Calculated properties

Q: What does r2SCAN give for CaAg₂GeS₂Se₂ (C2, no. 5)?
A: The directionally averaged hole effective mass (harmonic mean) is 0.382 m0.

Q: What does HLE17 give for Mg₂CdZnS₃Te (Pm, no. 6)?
A: The directionally averaged hole effective mass (harmonic mean) is 0.505 m0.

Task: estimate the r2SCAN result for MgCuP (F4̄3m, no. 216).
Answer: directionally averaged hole effective mass (harmonic mean) 0.277 m0

Task: estimate the r2SCAN result for Mg2Ge2P3Sb (C2).
Answer: directionally averaged hole effective mass (harmonic mean) 0.257 m0, polycrystalline shear modulus in the Voigt-Reuss-Hill approximation 30.62 GPa, modulus of elasticity (Hill average) 79.05 GPa, ν (Hill average) 0.291, speed of sound (longitudinal, polycrystalline) 5.423 km/s and vt (polycrystal) 2.945 km/s

Task: estimate the r2SCAN result for HgAlSCl (P3m1) (remark: doubtful: it relaxed to a cell whose proportions differ from the given one's by over 8%).
Answer: directionally averaged hole effective mass (harmonic mean) 0.650 m0

Q: What does MS-B86bl give for Cd₃Zn₂Se₂Te₃ (Imm2, no. 44)?
A: The directionally averaged hole effective mass (harmonic mean) is 0.196 m0.

Task: estimate the rSCAN result for MgCd4S5 (I-4m2).
Answer: directionally averaged hole effective mass (harmonic mean) 0.461 m0

Q: What does PBEsol give for LiCu₃ZrSe₄ (P4̄3m, no. 215) (remark: doubtful)?
A: The directionally averaged hole effective mass (harmonic mean) is 0.611 m0.

Q: What does LDA give for Al₂SiGeO₆ (P31m, no. 157)?
A: The directionally averaged hole effective mass (harmonic mean) is 0.762 m0 and the ΔE_mix vs. P3̄1m AlGeO₃ and P3̄1m AlSiO₃ is -12.45 meV per atom.

Q: What does PBEsol give for Ca₃Y₃P₃Te₂S (Cm, no. 8)?
A: The directionally averaged hole effective mass (harmonic mean) is 0.354 m0, the polycrystalline shear modulus in the Voigt-Reuss-Hill approximation is 41.22 GPa, the modulus of elasticity (Hill average) is 101.1 GPa, the highest zone-center phonon frequency of the computed cell is 289.0 cm-1, the ΔE_mix vs. R3m CaYPTe and R3m CaYPS is 23.43 meV per atom and the ν (Hill average) is 0.227.

Q: What does SCAN give for GaAl3Sb2As2 (Amm2)?
A: The directionally averaged hole effective mass (harmonic mean) is 0.155 m0.

Task: estimate the LDA result for a sheet of Sn4GeS4Se6 (Cm) (2 layers).
Answer: directionally averaged hole effective mass (harmonic mean) 0.341 m0

Task: estimate the r2SCAN result for Ti₂Pd₂InBi (I4̄2d, no. 122).
Answer: directionally averaged hole effective mass (harmonic mean) 0.894 m0

Task: estimate the PBEsol result for InSc3O6 (Cm).
Answer: directionally averaged hole effective mass (harmonic mean) 2.728 m0

Q: What does r2SCAN give for K₂Li₃Br₅ (C2/m, no. 12)?
A: The directionally averaged hole effective mass (harmonic mean) is 1.241 m0.

Task: estimate the r2SCAN result for Ga2Sc3AlN4P2 (Cm).
Answer: directionally averaged hole effective mass (harmonic mean) 1.702 m0

Q: What does PBEsol give for ScAg₃AsPO₈ (Cm, no. 8) (remark: doubtful)?
A: The directionally averaged hole effective mass (harmonic mean) is 3.005 m0.

Q: What does r2SCAN+D3(BJ) give for HfSe2I2 (P-1)?
A: The directionally averaged hole effective mass (harmonic mean) is 1.072 m0.

Q: What does LDA give for HgZn₂SSe₂ (I4̄m2, no. 119) (remark: doubtful: the gap is so narrow that the bands may be inverted)?
A: The directionally averaged hole effective mass (harmonic mean) is 0.073 m0.

Task: estimate the vdW-DF3-opt2 result for YTaO₄ (yttrium orthotantalate) (Pmn2₁, no. 31) (remark: doubtful).
Answer: directionally averaged hole effective mass (harmonic mean) 2.676 m0

Q: What does PBEsol give for wurtzite aluminium arsenide?
A: The directionally averaged hole effective mass (harmonic mean) is 0.292 m0, the polycrystalline shear modulus in the Voigt-Reuss-Hill approximation is 38.12 GPa, the modulus of elasticity (Hill average) is 97.26 GPa, the second-order elastic constant C11 is 128.4 GPa, the second-order elastic constant C12 is 50.45 GPa and the second-order elastic constant C13 is 36.40 GPa.
Experimentally, AlAs (F-43m) has a shear modulus of 42.4 GPa and a Young's modulus of 116 GPa.

Task: estimate the r2SCAN result for TiMnRhGe (F4̄3m, no. 216).
Answer: directionally averaged hole effective mass (harmonic mean) 0.322 m0, polycrystalline shear modulus in the Voigt-Reuss-Hill approximation 116.8 GPa, modulus of elasticity (Hill average) 298.2 GPa, second-order elastic constant C11 377.3 GPa and second-order elastic constant C12 145.2 GPa

Task: estimate the PBEsol result for Mg2C (Fm-3m) (remark: doubtful).
Answer: directionally averaged hole effective mass (harmonic mean) 0.338 m0

Task: estimate the MS-B86bl result for CdZn₄S₄Se (I4̄m2, no. 119).
Answer: directionally averaged hole effective mass (harmonic mean) 0.378 m0